We ran r2SCAN on TaN in P-6m2 (isostructural with WC, [1-100] shear on (0001), isotropic pressure held at 4 GPa, remaining stresses relaxed, stress and strain in excess of their hydrostatic values) and found that its distance between the Ta-N neighbours that the load stretches most (at 16.1% shear strain) is 2.529 Å, its distance between the Ta-N neighbours that the load stretches most (at 17.5% shear strain) is 2.579 Å, its distance between the Ta-N neighbours that the load stretches most (at 19.2% shear strain) is 2.640 Å and its distance between the Ta-N neighbours that the load stretches most (at 21% shear strain) is 2.703 Å.